DFT results

CsRbCd2P2 [P4mm], +1.6% biaxial strain in (001), no Poisson relaxation | PET-MAD-S 1.6+D3(BJ) (machine-learned potential) | total energy per atom referenced to zero strain 3.265 meV per atom | average in-plane stress (tensile positive) 1.104 GPa
NiPdAg2O4 [P2/m], -1% (001) biaxial strain | PBEsol | total energy per atom referenced to zero strain 1.352 meV per atom | average in-plane stress (tensile positive) -1.767 GPa
GeSnS3Te [P3m1], -1.5% (0001) biaxial strain | LDA (remark: doubtful) | total energy per atom referenced to zero strain 3.427 meV per atom
Na2YBiTe4 [P2/m], -1% (100) biaxial strain | PET-OMAD-S+D3(BJ) (machine-learned potential) | total energy per atom referenced to zero strain 0.946 meV per atom | average in-plane stress (tensile positive) -0.525 GPa
MgZnSe2 [P3m1], -1% axial strain in the [0001] direction | PBEsol | total energy per atom referenced to zero strain 0.667 meV per atom | axial stress under uniaxial loading (tensile positive) -0.733 GPa
MgLaCu2 [Fm-3m], +3.6% biaxial strain in (111), no Poisson relaxation | optB88-vdW (remark: doubtful) | total energy per atom referenced to zero strain 16.05 meV per atom
trigonal silver dicyanamide (AgC2N3), applied [0001]–[11-20] shear of +4.5% | TM | total energy per atom referenced to zero strain 0.322 meV per atom | shear stress 0.175 GPa
h-magnesium oxide, -1.5% (11-20) biaxial strain | PBEsol | total energy per atom referenced to zero strain 2.919 meV per atom | average in-plane stress (tensile positive) -2.776 GPa